Simulation summary

Ni2Co4Al3 [P-3m1] (on the lattice of Ti2Co4Al3) was studied in r2SCAN+rVV10, where its density of states within about 0.2 eV of the Fermi level equals 0.614 states/eV per atom, its spin polarisation near the Fermi level equals -46.43 % and its largest spin moment on one atom equals 1.606 μB.
NbRuCoAl [F-43m] was studied in AM05+SOC, where its density of states within about 0.2 eV of the Fermi level equals 0.610 states/eV per atom, its largest spin moment on one atom equals 0.822 μB and its largest orbital moment on one atom, in size equals 0.027 μB.
Fe6Co [R-3m] (at 4.5 GPa) was studied in rVV10, where its density of states within about 0.2 eV of the Fermi level equals 0.880 states/eV per atom, its spin polarisation near the Fermi level equals 36.89 %, its largest spin moment on one atom equals 2.491 μB, its magnetocrystalline anisotropy (positive for an easy axis) equals 0.003 meV/atom, its magnetocrystalline anisotropy per volume (positive for an easy axis) equals 0.045 MJ/m³ and its orbital moment of the most magnetic element equals 0.047 μB.
LaC2 [Fm-3m] (on the lattice of LaN2) was studied in HSE, where its density of states within about 0.2 eV of the Fermi level equals 0.680 states/eV per atom and its mean Fermi velocity equals 6.676 10⁵ m/s.
Within TM, Sc3S4 [C2/m] is found to have a density of states within about 0.2 eV of the Fermi level of 0.302 states/eV per atom.
Within HSE, YMnNiP2 [I-4m2] is found to have a density of states within about 0.2 eV of the Fermi level of 0.239 states/eV per atom.
Fe4Ni2InGa [P-4m2] was studied in r²SCAN, where its density of states within about 0.2 eV of the Fermi level equals 0.519 states/eV per atom, its spin polarisation near the Fermi level equals -32.05 % and its largest spin moment on one atom equals 2.885 μB.
Ca2La2Pd2CuAg [Cm] (at 1 GPa) was studied in rev-vdW-DF2, where its density of states within about 0.2 eV of the Fermi level equals 0.682 states/eV per atom.